Simulation summary

Q: What does r²SCAN give for Li2ZrS3 (space group C2/m)?
A: The energy above hull is 0.0 meV/atom, the cohesive energy is 4.68 eV/atom and the density is 3.09 g/cm³.

Task: estimate the r²SCAN result for CaZn₁₀Ga₂ (space group Fmmm, No. 69).
Answer: mean Bader basin volume (Ca) 13.9 Å³, mean Bader basin volume (Zn) 15.7 Å³ and mean Bader basin volume (Ga) 17.1 Å³

Task: estimate the r²SCAN result for CaCu₂F₆ (space group C2/m, No. 12).
Answer: mean electron effective mass 46.00 m_e

Task: estimate the r²SCAN result for Zr4NbTe4 (space group I4/m).
Answer: states at the Fermi level per eV per atom of its element (Zr 4d) 0.77, states at the Fermi level per eV per atom of its element (Nb 4d) 0.46, states at the Fermi level per eV per atom of its element (Te 5s) 0.004 and states at the Fermi level per eV per atom of its element (Te 5p) 0.083

Task: estimate the r²SCAN result for Sr₇Al₁₃ (space group P3̄m1, No. 164).
Answer: mean Bader charge (Sr) 1.23 e and mean Bader charge (Al) -0.66 e

Task: estimate the r²SCAN result for Ni₄CuAl₅ (space group P4/mmm, No. 123).
Answer: calculated band gap 0.0 eV

Task: estimate the HSE06 result for Rb₄OsN₃ (space group P1̄, No. 2).
Answer: sizes of the largest moments within atomic spheres (N) 0.24 μB and sizes of the largest moments within atomic spheres (Os) 0.24 μB

Q: What does r²SCAN give for La₂YRhPd₂Sn₃ (space group Amm2, No. 38)?
A: The plasma frequency is 2.78 eV, the rms Fermi velocity is 4.38 ×10⁵ m/s, the resistivity times mean free path is 28.9 ×10⁻¹⁶ Ω m², the lowest plasma frequency is 2.38 eV, the highest plasma frequency is 3.33 eV and the resistivity times mean free path along best axis is 19.8 ×10⁻¹⁶ Ω m².